monoclinic Fe$_{3}$Ga$_{3}$Mn$_{2}$ [Cm] by DFT-r2SCAN => largest atomic moment 3.52 μB, magnetisation 0.00 T, size of the spin polarisation at Fermi level 0.00 %, lead of parallel spins over the best other order -39 meV per magnetic atom
film of monoclinic HfZrO$_{4}$(10$\bar{2}$) [ferroelectric hafnia (210)] on hexagonal ZnO(11$\bar{2}$0) by r2SCAN+rVV10 with HSE06 band edges => valence offset (film less substrate) -0.265 eV, conduction offset (film less substrate) 2.93 eV
cubic TaC(100)/tetragonal TiAl(001) interface by r2SCAN+rVV10 => work of separation 4.12 J/m², shortest distance across 2.12 Å, contact potential -1.04 eV
orthorhombic Ni$_{2}$Si(100) on orthorhombic Rb$_{2}$PtS$_{2}$(001) by r2SCAN+rVV10 with HSE06 band edges (remark: this method failed a lab check: a barrier's change between two metals on one substrate) => electron barrier 0.765 eV, hole barrier 1.64 eV
monoclinic SrSiO$_{3}$(10$\bar{1}$)/cubic ZrO$_{2}$(111) interface by r2SCAN+rVV10 => work of separation 0.915 J/m², shortest distance across 2.11 Å, interface dipole -1.04 eV
tetragonal CuAlSe$_{2}$(110)/cubic NaCl(110) interface by r2SCAN+rVV10 => work of separation 0.687 J/m², shortest distance across 2.30 Å, interface dipole 1.84 eV
Pnma Co2Si(101) on Ia-3 Dy2O3(110) by r2SCAN+rVV10 (remark: this method failed a lab check: work of separation) => work of separation 1.77 J/m²
PdIn on CdZnTe2(001) by r2SCAN with HSE06 band edges (remark: this method failed a lab check: a barrier's change between two contacts on one III–V crystal; this method failed a lab check: a barrier's change between two nitrides or other such compounds on Si or Ge) => electron barrier 0.680 eV, hole barrier 0.796 eV
P63/mmc Co(10-10) on P4/nmm LaOF(001), fit 3 by r2SCAN+rVV10 (remark: this method failed a lab check: work of separation) => work of separation 1.11 J/m²
P-3m1 PtS2(0001) on P-3m1 MgI2(0001) by r2SCAN+rVV10 with HSE06 band edges => valence offset (film less substrate) 0.832 eV, conduction offset (film less substrate) -2.11 eV
cubic Li(110)/hexagonal Pd$_{2}$Si(10$\bar{1}$0) interface by r2SCAN+rVV10 => work of separation 2.29 J/m², shortest distance across 2.55 Å, contact potential -1.46 eV
film of cubic AlAs(110) on rhombohedral Ba$_{3}$Nb$_{2}$O$_{8}$(01$\bar{1}$5) by r2SCAN+rVV10 with HSE06 band edges => valence offset (film less substrate) 3.16 eV, conduction offset (film less substrate) -1.05 eV
L21 AlHfNi$_{2}$, compare: structure by BEEF-vdW against the same structure relaxed again => energy in BEEF-vdW above the lower structure in its try's report -7 meV per atom
R-3c Ga2O3(01-12) on I4/mmm Ba4As2O(001) by r2SCAN+rVV10 with HSE06 band edges => valence offset (film less substrate) -2.73 eV, conduction offset (film less substrate) 0.770 eV
film of hexagonal ZnO(10$\bar{1}$0) on orthorhombic Na$_{2}$PtO$_{2}$(011) by r2SCAN+rVV10 with HSE06 band edges => valence offset (film less substrate) -0.882 eV, conduction offset (film less substrate) -1.55 eV
HfSi on HfO$_{2}$ by r2SCAN with HSE06 band edges (remark: a learned potential made the glass; doubtful) => hole barrier 4.29 eV
P-3m1 PtS2(0001) on P42/mnm TiO2(110), fit 2 by r2SCAN+rVV10 with HSE06 band edges => valence offset (film less substrate) 2.19 eV, conduction offset (film less substrate) 0.0181 eV
film of rhombohedral GaF$_{3}$(01$\bar{1}$2) on rhombohedral RhF$_{3}$(01$\bar{1}$2) by r2SCAN+rVV10 with HSE06 band edges => valence offset (film less substrate) -3.10 eV, conduction offset (film less substrate) 1.46 eV
tetragonal OsAl$_{2}$(101)/tetragonal HfO$_{2}$(100) interface, fit 2 by r2SCAN+rVV10 => work of separation 2.15 J/m², shortest distance across 1.79 Å, interface dipole 1.32 eV
film of BaNiO3 (11-20) (P6_3/mmc) on CsF (100) (Fm-3m) by r2SCAN+rVV10 with HSE06 band edges => valence offset (film less substrate) 1.65 eV, conduction offset (film less substrate) -2.50 eV
cubic PrHg(110)/cubic Cu(111) interface, fit 2 by r2SCAN+rVV10 => work of separation 2.47 J/m², shortest distance across 2.68 Å, contact potential -1.61 eV
tetragonal Ta$_{2}$B(101) on rhombohedral Bi$_{2}$Se$_{3}$(0001) by r2SCAN+rVV10 with HSE06 band edges (remark: this method failed a lab check: a barrier's change between two metals on one substrate) => hole barrier 0.636 eV
tetragonal Rb$_{2}$HgO$_{2}$(001)/cubic InP(110) interface, fit 2 by r2SCAN+rVV10 => work of separation 0.188 J/m², shortest distance across 3.43 Å, interface dipole -1.03 eV
Hf5GaSn3 [P63/mcm] by DFT-r2SCAN => net moment 0.0 μB per atom
cubic Cu(100)/orthorhombic Sr$_{2}$Ge(100) interface, fit 3 by r2SCAN+rVV10 => shortest distance across 2.45 Å, interface dipole 2.73 eV
tetragonal AlInAs$_{2}$(001) [zincblende (100)]/orthorhombic CaH$_{2}$(001) interface by r2SCAN+rVV10 => work of separation 1.11 J/m², shortest distance across 1.96 Å, interface dipole 1.73 eV
Fm-3m HfO2(110) on Pa-3 ZnSe2(110) by r2SCAN+rVV10 => work of separation 0.884 J/m², shortest distance across 1.81 Å, interface dipole -1.63 eV
bilayer with GeBi$_{2}$Te$_{4}$ on top of SnSe$_{2}$ by HSE06 with r2SCAN's spin-orbit shift => theoretical lower sheet's gap 1.45 eV
film of cubic LiZnN(110) on tetragonal GeO$_{2}$(110), fit 2 by r2SCAN+rVV10 with HSE06 band edges => valence offset (film less substrate) 3.44 eV, conduction offset (film less substrate) 1.59 eV
I-42d CuGaSe2(101) on I-42d CuInSe2(101) by r2SCAN+rVV10 => work of separation 1.17 J/m², shortest distance across 2.42 Å, interface dipole -0.120 eV
cubic LaMg$_{2}$(110) on rhombohedral RbNdSe$_{2}$(10$\bar{1}$4) by r2SCAN+rVV10 with HSE06 band edges (remark: this method failed a lab check: a barrier's change between two metals on one substrate; 4f levels left out) => electron barrier 0.258 eV, hole barrier 2.25 eV
BaTiO3/Ba0.5Pb0.5TiO3 on Ba0.5Pb0.5Sn0.25Ti0.75O3(001) by a dielectric-dependent hybrid+SOC (remark: this method failed a lab check: barrier for electrons) => electron barrier from the first layer into the second 0.0185 eV